DFT results

Crystal, Space group, Functional, Result, measured
rock-salt LiBr, Fm-3m, r2SCAN+rVV10, mass density 3.58 g/cm3; E_compound − E_competing phases -927 meV atom⁻¹; E_coh 3.29 eV atom⁻¹, "density 3.464 g/cm³ (298 K, given as specific gravity), cohesive energy 622.48 kJ/mol (298.15 K, atomisation enthalpy at 298 K)"
HfNbInC, P6₃mc, r2SCAN, magnetic moment per atom 0.00 Bohr magnetons per atom, -
(211)-oriented Ru₃Sn₇ surface, Im3̄m, r2SCAN, surface energy γ 1.08 J m-2, -
TaCuSi, Pnma, r2SCAN, mass density 10.96 g/cm3; E_compound − E_competing phases 15 meV atom⁻¹; E_coh 5.93 eV atom⁻¹; Fermi-level density of states 0.09 per eV per atom, -